Calculated properties

- FeNb2PtSn2 (I-42d), +3% (100) biaxial strain, out-of-plane dimension fixed: r2SCANh calculated smallest direct gap 1.314 eV, E_strain 39.90 meV per atom, mean in-plane stress (negative in compression) 10.62 GPa
- AlGaIn2Se4 (P1): PET-OMAD-S (machine-learned potential) formation energy per atom -0.5 eV atom⁻¹
- BaSrAg4S4 (C2/m): PET-OMAD-S (machine-learned potential) incompressibility 59 GPa
- CHfNbSn (P-6m2), at the lattice parameters of VNbCSn: r2SCAN ρ_ph(300 K) in the ab plane 28.57 μΩ-cm, 300 K lattice-scattering resistivity along c 56.12 μΩ-cm, EPC constant λ 1.013, electron mean free path at 300 K 4.554 nm
- BiP3 (R3): HSE06 calculated band gap E_g 1.1 eV
- Mo3Nb4Ru (P4/mmm): r2SCAN DOS within ~0.2 eV of E_F 0.587 states/eV per atom
- K2Ti2O5 (C2/m): r2SCAN formation energy per atom -2.9 eV atom⁻¹
- SnSi5 (I-4m2): LDA calculated band gap E_g 0.2 eV
- Ga2In3MgO8 (Imm2): HISS calculated band gap E_g 0.0 eV
- CaPRh (P6_3/mmc): HSE06 formation energy per atom -1.1 eV atom⁻¹
- Cd3Zn5S5Se3 (P3m1): PET-OMat-S+D3(BJ) (machine-learned potential) arithmetic mean of the Voigt and Reuss shear moduli 23.22 GPa, Young's modulus (Voigt–Reuss–Hill average) 62.04 GPa, elastic stiffness coefficient c11 94.62 GPa, elastic stiffness coefficient c12 49.59 GPa, elastic stiffness coefficient c13 41.23 GPa, elastic stiffness coefficient c33 115.6 GPa
- InGa2Al2As5 (I-4m2): PBEsol V/N 24 Å³/atom
- La2Se3 (dilanthanum triselenide) (C2/m): HSE06 (remark: doubtful: it includes the strain energy of another functional's geometry) formation energy per atom -2.2 eV atom⁻¹ [experiment: La2Se3 (cubic, I-43d): formation enthalpy -933 kJ/mol, or -1.934 eV/atom (298 K)]
- N3Sc2Y (Cmcm): r2SCAN+SOC calculated band gap E_g 0.4 eV
- TaWRu4Ir2 (C2/m): PET-MAD-S 1.6 (machine-learned potential) formation energy per atom -0.3 eV atom⁻¹
- HfRuSi (Pnma): BEEF-vdW V/N 16 Å³/atom
- AgInTe2 (P-4m2): ωB97X (remark: doubtful: the run may have ended in a false, metastable or unconverged electronic or spin state) calculated band gap E_g 4.3 eV [experiment: AgInTe2 (chalcopyrite, I-42d): band gap 0.95 eV (thermal gap at 0 K)]
- orthorhombic ruthenium diboride, (100) plane strained biaxially by +0.5%: HISS lowest zone-center optical phonon frequency (negative if imaginary) 168.2 cm⁻¹
- AsGa6P2Sb3 (P3m1): GAM arithmetic mean of the Voigt and Reuss shear moduli 35.22 GPa, Young's modulus (Voigt–Reuss–Hill average) 85.16 GPa, elastic stiffness coefficient c11 98.51 GPa, elastic stiffness coefficient c12 25.20 GPa, elastic stiffness coefficient c13 19.93 GPa, elastic stiffness coefficient c33 112.2 GPa
- As2CaNi2 (P-3m1): r2SCAN V/N 18 Å³/atom
- Br4Li2Mg (Cmmm): HSE06 calculated band gap E_g 5.8 eV
- F6GaInKNa (F-43m), +4.5% [001]/[110] shear strain: r2SCAN lowest zone-center optical phonon frequency (negative if imaginary) 29.50 cm⁻¹
- CdPb4S3Se2 (I4mm), +2.25% (110) biaxial strain, out-of-plane dimension fixed: PBEsol (remark: without LO-TO splitting) highest-frequency Γ mode without LO–TO splitting 203 cm⁻¹
- chalcopyrite MgSiAs2 (I-42d), +3% biaxial strain in the (001) plane, other dimensions held: PBEsol lowest zone-center optical phonon frequency (negative if imaginary) 80.01 cm⁻¹